DFT results

At the r2SCAN+U level, BaMn2Fe4O11 (P63/mmc) shows a density of 5.60 g/cm³ and an energy above competing phases of 51 meV/atom.